Simulation summary

scalar-relativistic r²SCAN run on isolated neutral Na–Os diatomic system, pair energy minus the sum of the isolated-atom energies, lowest state found (remark: not checked against measurements) finished: interaction energy at a separation of 0.25 Å = 7965.2 eV, interaction energy at a separation of 0.3 Å = 5074.2 eV, interaction energy at a separation of 0.35 Å = 3387.2 eV, interaction energy at a separation of 0.4 Å = 2355.9 eV, interaction energy at a separation of 0.45 Å = 1685.7 eV, interaction energy at a separation of 0.5 Å = 1224.2 eV
DFT (LDA) run on HfO2, polar orthorhombic phase (Pca21), epitaxially strained to the (001) plane of the polar phase at +2% biaxial strain, in its own lowest-energy orientation (remark: not checked against measurements) finished: film energy relative to the polar orthorhombic phase (Pca2_1) film = -11.4 meV per formula unit
ωB97M-V//ωB97X-D3(BJ) run on gaseous CdF2, name: cadmium difluoride finished: Cd 5s character of the excess-electron orbital in the relaxed anion = 64 %, F 2p character of the excess-electron orbital in the relaxed anion = 14 %, fraction of the relaxed anion's excess-electron orbital outside the occupied free-atom shells = 19 %, RMS orbital radius of the additional electron in the relaxed negative ion = 2.0 Å
DFT-PBEsol run on t-ZrO2:Sc (P42/nmc) with 6.25% Sc on the cation sublattice and 1.56% charge-compensating V_O on the O sublattice, on a (111) polar-phase template at -1% epitaxial strain, in its own energetically favored orientation, one Zr30Sc2O63 quasirandom configuration (remark: not checked against measurements) finished: min(a_pc, b_pc, c_pc) = 5.057 Å, intermediate pseudocubic lattice parameter = 5.061 Å, length of the longest pseudocubic cell edge = 5.159 Å
binary-encounter-Bethe (BEB) theory on Hartree-Fock orbitals with an ωB97M-V threshold run on gaseous GaH3(NCMe), name: (acetonitrile)trihydridogallium (remark: not checked against measurements) finished: total electron ionization cross section at 10 eV = 0.0879 Å², total electron ionization cross section at 12 eV = 0.814 Å², total electron ionization cross section at 15 eV = 1.91 Å², total electron ionization cross section at 20 eV = 4.00 Å², total electron ionization cross section at 30 eV = 7.16 Å², total electron ionization cross section at 50 eV = 9.74 Å²
HSE06 on r²SCAN+rVV10 geometries run on unsupported 8-cation-layer Hf0.5Zr0.5O2 (100) slab cleaved from the tetragonal P42/nmc phase, indices based on a 3.6 × 3.6 × 5.2 Å unit cell, alternating Hf/Zr layers, 1 NH substituted for O per 37 Å² on each side (remark: not checked against measurements; the film left that phase as it relaxed, and what it became depends on the search; sensitive to the arrangement of H; the k-mesh can miss a band edge) finished: energy from the valence band maximum to the vacuum level (average of both surfaces) = 5.87 eV, EA (average of both surfaces) = 1.19 eV, calculated energy band gap (counting any surface states) = 4.68 eV
rev-vdW-DF2 run on reaction Al(CH3CH(CH3)O)* → Al* + CH3CH(CH3)O* on Al-terminated γ-TiAl(110) (remark: the saddle has no imaginary mode on a rigid slab) finished: breaking Al-O bond distance at the TS = 3.00 Å, net Bader charge on the adsorbate in the activated complex = -1.49 e, ZPE correction to the forward barrier = -0.02 eV
DFT-r2SCAN run on monoclinic gallia, (H_i–C_O) defect complex, most stable configuration of each charge state (remark: its two charges lie on unlike sites or axes; not checked against measurements) finished: (+3/+1) charge transition level above the VBM = 1.39 eV, d(E_T − E_V)/dp, +3/+1 level = 2 meV/GPa, pressure coefficient of the energy separation from the (+3/+1) level up to the CBM = 43 meV/GPa
DD-PBE0 on HSE06 geometries run on β-trisilicon tetranitride, Ti_Si, charge -1, spin 1/2, about Cs symmetry, nucleus: Ti with 4 N at 1.93 to 1.99 Å, part of the defect and with the most spin (remark: transition-metal guests' couplings missed their lab check; the orbital term is left out, and may be large) finished: A_dip(⁴⁷Ti) (A∥ = A_iso + 2A_dip) = -15.3 MHz
B2GP-PLYP-D3(BJ)//ωB97X-D3(BJ) run on gas-phase dissociative ionization e⁻ + SiH3Ph → SiH2Ph⁺ + H + 2 e⁻ (remark: not checked against measurements) finished: thermochemical threshold E_th(0 K) = 10.43 eV
r²SCAN (VASP) run on elemental silver (Fm-3m), Ag-site Hf at the (111) ISF finished: relaxation volume far from the fault = 3.1 Å³
DFT-HSE06 run on α-quartz SiO2 (P3221), B on Si's site next to B on Si's site, charge -1, spin 1/2, about C1 symmetry finished: net spin magnetization summed over all B sites = -0.02 electrons, net spin magnetization summed over all O sites = 1.02 electrons, net spin magnetization summed over all Si sites = 0.00 electrons
LAK on r²SCAN geometries run on melt-quenched amorphous InGaZnO4 (quench rate 270 K/ps), O atom (bonded to 1 Ga and 2 Zn at 1.89 to 1.96 Å), no defects, quench #6 (remark: such values missed their lab check; a learned potential made the glass) finished: ¹⁷O NMR quadrupolar coupling parameter C_Q = 5.10 MHz
B2GP-PLYP-D3(BJ)//ωB97X-D3(BJ) run on gas-phase dissociative ionization e⁻ + Ge(OMe)2 → Ge(OMe) + OCH3⁺ (rearranged) + 2 e⁻ (remark: not checked against measurements) finished: thermochemical threshold E_th(0 K) = 11.18 eV
PBEsol on rescaled r²SCAN geometries (VASP) run on aluminium (Fm-3m), Al-site Ag at the (111) ISF (remark: not checked against measurements) finished: segregation energy at the site closest to the fault plane (negative = bound) = 0.020 eV, segregation energy at the lowest-energy site near the fault (negative = bound) = -0.025 eV
HSE06 (partly with r²SCAN force constants) + T-matrix and Boltzmann transport run on cubic gallium(III) phosphide, Al_Ga, neutral, defect concentration 1 × 10²⁰ cm⁻³ (remark: the same calculation in r2SCAN missed its lab check) finished: phonon thermal conductivity at 300 K with the defect's mass mismatch but unchanged force constants = 84.1 W m-1 K-1, κ_L (300 K, defect IFC perturbation only) = 112 W m-1 K-1
rev-vdW-DF2 run on O adatom defect in free-standing monolayer phosphorene (remark: not checked against measurements) finished: binding energy of the free neutral atom to the sheet (positive if bound) = 5.26 eV
r²SCAN+rVV10 run on otherwise H-covered Si(110), reaction Si2H6(g) → Si2H5* + H* (dissociative adsorption) at two bonded surface atoms (bare Si and bare Si), 1.25 nm² cell (remark: not checked against measurements) finished: binding energy before reaction (negative if bound) = -0.51 eV, E_rxn (product vs. separated reactants) = -2.43 eV
DFT-r2SCAN run on the bcc Mo(110) / 12.5 Cl atoms per nm² / bcc Mo(110) junction, listed from the bottom up, close-packed rows parallel (remark: this method missed its lab check; an idealized interface; a small or negative work is unsure) finished: work of separation along the weakest cleavage plane = 0.04 J m-2
harmonic transition-state theory on r²SCAN+rVV10//rev-vdW-DF2 run on reaction Ti(N(CH3)2)2(NH)Cl2* → Ti(N(CH3)2)2(HCl)NCl* on N/Ti-terminated TiN(100) (remark: the same calculation in rev-vdW-DF2 missed its lab check on barriers) finished: log₁₀ of the forward rate constant k_f (s⁻¹) at 200 °C = -6.7, log₁₀ of the forward rate constant k_f (s⁻¹) at 300 °C = -3.1, log₁₀ of the forward rate constant k_f (s⁻¹) at 400 °C = -0.6, log10(k_rev/s⁻¹) at 300 °C = 11.8
DD-RSH-CAM run on 2H-WSe2 (P63/mmc), Ga on W's site (remark: this method missed its lab check) finished: (0/-1) charge transition level above the VBM = 0.56 eV, (0/-1) charge transition level below the CBM = 0.95 eV, (-1/-2) charge transition level above the VBM = 1.08 eV, (-1/-2) charge transition level below the CBM = 0.43 eV
DFT-r2SCAN run on t-ZrO2:Ba (P42/nmc) with 3.12% Ba on the cation sublattice and 1.56% charge-compensating V_O on the O sublattice, on a (111) polar-phase template at -2% epitaxial strain, in its own energetically favored orientation, one Zr31BaO63 quasirandom configuration (remark: the same calculation in r2SCAN+rVV10 missed its lab check; the tetragonal cell is distorted, and is tetragonal only on average) finished: film energy relative to the polar orthorhombic phase (Pca2_1) film = -1.5 meV per formula unit
DFT (LDA) run on polar orthorhombic HfO2 (space group 29) with cation-site Ni at 9.38% and compensating O vacancies on 4.69% of the O sublattice, unstressed, one Hf29Ni3O61 SQS, uniform polarization inversion, polar → tetragonal → reversed polar (remark: not checked against measurements; probably an upper bound; an electronic state is unsure) finished: ferroelectric switching barrier = 38.5 meV per formula unit
PBEsol on HSE06 geometries run on A-type lanthanum(III) oxide, Al_La, q = +1, S = 1/2, approximate Cs symmetry finished: net spin magnetization summed over all Al sites = 0.00 electrons, net spin magnetization summed over all La sites = -0.01 electrons, net spin magnetization summed over all O sites = 1.01 electrons
r²SCAN on r²SCAN+rVV10 geometries run on bare NiAl(110), intact adsorbed MgCp2, coverage 1.08 per nm² (remark: partly dissociated, with a bond stretched by over 18%) finished: surface work function in the presence of the adsorbate = 4.29 eV
PBEsol on r²SCAN geometries run on gallium(III) nitride (P6_3mc), Mn_Ga at the (11-20) prismatic stacking fault, displacement vector 1/2[1-101], charge state -1 (remark: not checked against measurements) finished: segregation energy at the site closest to the fault plane (negative = bound) = -0.199 eV
LAK on r²SCAN geometries run on amorphous oxide with a metal composition of In:Ga:Zn = 3:1:1, O atom (bonded to 3 In and 1 Ga at 1.90 to 2.36 Å), no defects, quench #4 (remark: such values missed their lab check; a learned potential made the glass) finished: ¹⁷O NMR quadrupolar coupling parameter C_Q = -2.05 MHz
scalar-relativistic r²SCAN run on an isolated pair of neutral Tc and Au atoms, lowest electronic state found, classical scattering by the repulsive part of the potential, Tc striking Au at rest, by laboratory energy (remark: not checked against measurements) finished: nuclear stopping power per unit atomic number density at 150 eV = 344 eV Å², nuclear stopping power per unit atomic number density at 449 eV = 682 eV Å², nuclear stopping power per unit atomic number density at 1497 eV = 1350 eV Å², nuclear stopping power per unit atomic number density at 4491 eV = 2280 eV Å²
HSE06-D3(BJ)//r²SCAN+rVV10 run on α-AlF3(01-12) at the pentacoordinated surface site, ligand transfer F* + GaCl3 → Cl* + GaFCl2, which hands Cl to a top Al atom (originally bonded to 5 F), surface unit cell of 1.92 nm² (remark: not checked against measurements; the ligand ends on another atom) finished: ΔE (separated reactants → separated products) = 0.68 eV
transition-state theory on optB88-vdW//r²SCAN+rVV10 run on a-Al2O3 slab with 7.2 surface OH per nm², reaction [C6H6N]* + Mo(PhEt)2 → [C6H6N]Mo(PhEt)* + PhEt (Mo(PhEt)2 = bis(ethylbenzene)molybdenum) at a full inhibitor layer of aniline (bound by aniline + OH* → C6H6N* + H2O; 4.5 per nm²), in-plane cell area 1.11 nm², pressure of the gas 10 Pa (remark: not checked against measurements; crowded by its periodic images; from a constrained structure, not a true saddle; one patch of a glass that a learned potential made; the slab has a lower form; with estimated vibrations) finished: k_B T² d ln k/dT for the reaction from the adsorbed state at 250 °C = 4.20 eV, log10 of the forward rate constant from the adsorbed state (s⁻¹) at 250 °C = -28.2
RPBE//rev-vdW-DF2 run on MoOCl2 adsorbed on Si-terminated Mo5Si3(110) (remark: the same calculation in rev-vdW-DF2 missed its lab check) finished: surface binding energy of the adsorbate, E_b (negative if bound) = -2.27 eV, ΔE_f [Mo(s), HCl(g), H2O(g), H2(g) reference] = -1.69 eV
LAK on r²SCAN geometries run on amorphous oxide with a metal composition of In:Ga:Zn = 4:2:3, O atom (bonded to 2 In, 1 Ga and 1 Zn at 1.88 to 2.43 Å), no defects, quench #2 (remark: such values missed their lab check; a learned potential made the glass; the sign means little, as η is near 1) finished: ¹⁷O NMR quadrupolar coupling parameter C_Q = 1.61 MHz